DFT results

compound	case	functional	remark	initial-state Bader charge of Ru (no core hole) [e]	final-state Bader charge of Ru, including the core-hole charge [e]
clean Ru(0001)	surface Ru atom (bonded to 9 Ru, and to Mo of the adsorbate; 0.1 Å above the adsorbate-free surface's top heavy atom) beside the adsorbed product of the step MoF6 → MoF5* + F*, θ = 0.99 nm⁻²	r2SCAN on r2SCAN+rVV10 geometries	the product may have lower forms	-0.13	-0.43